crystal & system & functional & remark & result \\
\hline
polar orthorhombic (Pca21) Hf0.5Zr0.5O2 with Ca on 3.12% of the cation sites and compensating vacancies on 1.56% of the O sites & (111) layer under equibiaxial strain of -2%, one Zr16Hf15CaO63 special quasi-random cell, domain-wall-free switching through Pbcm with oxygen displaced across the cation layers & r²SCAN+rVV10 & not checked against measurements & switching barrier 135.9 meV per formula unit; energy of the reversed state relative to the start, with the dopants left in place 1.6 meV per formula unit; spontaneous polarization (half the charge switched along c) 64.5 μC/cm²; spontaneous polarization (normal to the film) 38.5 μC/cm² \\
Ru(0001) with one Ru atom 4.2 Å below the surface replaced by Br & - & rev-vdW-DF2 & - & height of Br above the clean surface's top atoms -4.38 Å; displacement of Br from the lattice site 0.18 Å; distance from Br to the nearest Ru 2.58 Å; Bader charge of Br -0.23 e; largest displacement of a host atom 0.10 Å \\